Computed values

DFT (r2SCAN) predicts that SrCdB$_{8}$O$_{14}$ (Pm, no. 6) has a density ρ of 4.28 g/cm3, an E$_{hull}$ (compound itself excluded from the hull) of 21 meV atom⁻¹ and a crystal binding energy relative to isolated atoms of 6.44 eV/atom. r2SCAN+U predicts that Na$_{5}$Ca$_{4}$V$_{4}$O$_{17}$ (I$\bar{4}$, no. 82) has a density ρ of 3.12 g/cm3 and an E$_{hull}$ (compound itself excluded from the hull) of 24 meV atom⁻¹. DFT (r2SCAN) predicts that Ag$_{3}$Nb$_{4}$S$_{8}$ (P6$_{3}$mc, no. 186) has a density ρ of 5.47 g/cm3, an E$_{hull}$ (compound itself excluded from the hull) of 6 meV atom⁻¹, a crystal binding energy relative to isolated atoms of 4.86 eV/atom and an electronic density of states at the Fermi level N(E$_{F}$) of 0.26 per eV per atom. DFT (r2SCAN) predicts that BaCd$_{4}$Al$_{12}$Se$_{9}$S$_{12}$ (Fmm2, no. 42) has a density ρ of 3.55 g/cm3, an E$_{hull}$ (compound itself excluded from the hull) of 28 meV atom⁻¹ and a crystal binding energy relative to isolated atoms of 3.96 eV/atom.